Computed values

LAK on r2SCAN geometries run on GaAlAs₂ (P-4m2) containing 1.4×10²¹ Cd atoms/cm³ in place of 12.5% of the Ga atoms, neutral dopants arranged periodically in an ordered alloy, fixed undoped r2SCAN cell, without spin-orbit interaction (remark: not checked against measurements) finished: shift of the valence band edge on doping (aligned at the host's cores) = 0.195 eV, spectral weight kept by the valence band edge = 88 %, share of the valence band edge on Cd = 5.8 %, shift of the conduction band edge on doping (aligned at the host's cores) = 0.191 eV, spectral weight kept by the conduction band edge = 89 %, share of the conduction band edge on Cd = 2.4 %
LAK on r2SCAN geometries run on Zn2SnO4 (P4122) with Si on 12.5% of the Sn sites (1.5×10²¹ cm⁻³), periodic array of neutral dopants, at the undoped r2SCAN lattice, no spin-orbit coupling (remark: not checked against measurements) finished: shift of the valence band edge on doping (aligned at the host's cores) = 0.030 eV, spectral weight kept by the valence band edge = 95 %, share of the valence band edge on Si = 0.0 %, shift of the conduction band edge on doping (aligned at the host's cores) = 0.016 eV, spectral weight kept by the conduction band edge = 99 %, share of the conduction band edge on Si = 1.3 %
r²SCAN run on InN in the P63mc structure containing 4.5×10²⁰ silicon impurities per cubic centimeter on 1.39% of the indium lattice positions, periodically repeated neutral dopants, lattice constants fixed at the undoped r2SCAN values, no SOC (remark: not checked against measurements) finished: shift of the valence band edge on doping (aligned at the host's cores) = -0.025 eV, spectral weight kept by the valence band edge = 96 %, share of the valence band edge on Si = 0.1 %